Calculated properties

r2SCAN gives AlB$_4$N$_5$ (I$\bar{4}$m2, No. 119) (-2.25% biaxial strain in the (001) plane) an elastic strain energy of 16.62 meV per atom and an average in-plane stress (tensile positive) of -18.34 GPa. HSE06 predicts that Li$_2$MgBr$_3$Cl (Amm2, No. 38) has a formation energy per atom of -1.77 eV atom⁻¹. HSEsol predicts that CaTi2Pt2 (I4/mmm) has a lowest optical phonon frequency at Γ (imaginary shown as negative) of 114.0 1/cm. r²SCAN+D3(BJ)-ATM predicts that AgGa$_5$S$_4$Se$_4$ (P$\bar{4}$2m, No. 111) has an electron effective mass of 0.21 mₑ.